formula  symmetry  case  theory  remark  result
Co₈N  Fm-3m, no. 225  +1.5% shear strain between [001] and [110]  DFT (r2SCAN)  -  minimum optical phonon frequency ω_min at the Γ point (imaginary modes negative) 100.5 cm^-1
Cd₃Hg₂ZnS₆  P3m1, no. 156  -  DFT-PBEsol  without LO-TO splitting  maximum zone-center phonon frequency (no LO-TO splitting) 319 cm^-1
Al₄P₂AsSb  Amm2, no. 38  -  PET-OMAD-S (machine-learned potential)  without LO-TO splitting  maximum zone-center phonon frequency (no LO-TO splitting) 409 cm^-1
KLaSe₂  P6₃/mmc, no. 194  -  BEEF-vdW  without LO-TO splitting  maximum zone-center phonon frequency (no LO-TO splitting) 189 cm^-1
LaFe2Ge2  I4/mmm  -0.8% uniaxial strain along [100]  r2SCAN+SOC  -  DOS near EF (about ±0.2 eV) 0.714 states/eV per atom
Zn₂Cu  P4/nmm, no. 129  -3.6% biaxial strain in the (001) plane, other dimensions held  DFT (r2SCAN)  -  average nearest-neighbor distance 2.507 Å; minimum first-shell distance around Cu 2.444 Å; maximum first-shell Cu–neighbour separation r_max 2.708 Å
SrNiP  P-6m2  on the lattice of SrPtP  AM05  doubtful  largest single-site spin moment (m_max) 0.000 μB
BaAl₂Te₄  I422, no. 97  -  hybrid DFT (HSE06)  -  calculated Eg^dir 2.478 eV
Lu3CuO6  P-1  -  r2SCAN+D4  doubtful  ε(0) 16.1
MgPb2S3  P3m1  -  TASK  -  calculated bandgap energy 2.24 eV
NaSr₂RbCl₆  R3, no. 146  -  DFT-PBEsol  -  cell volume per atom 31.3 Å³/atom
InFeB2O6  R-3  -  hybrid DFT (HSE06)  not the ground state  largest single-site spin moment (m_max) 4.248 μB
Ga₄NP₂Sb  P3m1, no. 156  +1% uniaxial strain along [1-100]  AM05  -  calculated bandgap energy 0.00 eV
tantalum(III) nitride  Pm-3m, no. 221  -  DFT (r2SCAN)  -  DOS near EF (about ±0.2 eV) 0.708 states/eV per atom
In₂AlAs₃  P3m1, no. 156  on the lattice of In2AlP3  GLLB-SC  -  calculated Eg^dir 1.498 eV
BeCuAgGeS₄  I-4, no. 82  -  DFT-PBEsol  -  hole conductivity effective mass (directional harmonic mean) 0.280 m₀
Ag₂Ga₂SSe₃  R3m, no. 160  -  r2SCAN+D3(BJ)  -  DOS near EF (about ±0.2 eV) 0.652 states/eV per atom
SrNiSeO6  P312  on the lattice of SrNiTeO6  DFT (LDA)  doubtful  average electronic part of the relative permittivity 6.229; mean long-wavelength refractive index 2.496
SrGaP  P3m1, no. 156  -  DFT-PBEsol  -  formation enthalpy -0.71 eV per atom
Cs₂PdH₆  Fm-3m, no. 225  at 3 GPa  PBEsol+DMFT  -  largest long-lived d-shell local moment in the paramagnetic state 0.000 μB; largest equal-time local magnetic moment of any d shell 0.836 μB
Mg2Pd3Sn  P-3m1  -  OFR2  -  DOS near EF (about ±0.2 eV) 0.347 states/eV per atom
Sr₂LaNbO₆  R-3, no. 148  -  DFT (r2SCAN)  -  density 5.479 g/cm3; average nearest-neighbor distance 2.140 Å; cell parameter a 6.069 Å; lattice parameter c 14.34 Å; average Sr-site bond length (9 nearest neighbors) 2.843 Å
AlW₂Ti  Imm2, no. 44  -  PBEsol+DMFT  -  largest long-lived d-shell local moment in the paramagnetic state 0.103 μB; largest equal-time local magnetic moment of any d shell 1.592 μB; quasi-particle mass in units of the bare band mass 1.067
Hf2SiN  Immm  -  DFT (r2SCAN)  -  cell volume per atom 15.2 Å³/atom
AgCu5  P4/mmm  at 10 GPa  DFT-PBEsol  -  DOS near EF (about ±0.2 eV) 0.288 states/eV per atom
YScGe₂  Amm2, no. 38  -  MACE-MPA-0 (machine-learned potential)  -  minimum optical phonon frequency ω_min at the Γ point (imaginary modes negative) 101.6 cm^-1
BeCdSeTe  Pmm2  +1.5% biaxial strain in the (100) plane  hybrid DFT (HSE06)  -  calculated bandgap energy 1.59 eV
In₃GaN₂Sb₂  Cm, no. 8  -  DFT (r2SCAN)  -  cell volume per atom 22.3 Å³/atom
Lu₃GaC₂F₄  Cm, no. 8  -  hybrid DFT (HSE06)  -  calculated bandgap energy 2.07 eV
SrNiSi₂  R-3m, no. 166  -  MS1  -  DOS near EF (about ±0.2 eV) 0.295 states/eV per atom; Fermi velocity averaged over the Fermi surface 6.738 10⁵ m/s
ordered BCl₁.₅I₁.₅  P-6, no. 174  at 1 GPa  HSE06+BSE  -  EB of the lowest-lying direct exciton 1.812 eV; optical gap (lowest bright exciton) 2.958 eV
VPd₃Se₄  P-43m, no. 215  -  DFT-PBEsol  -  formation enthalpy -0.40 eV per atom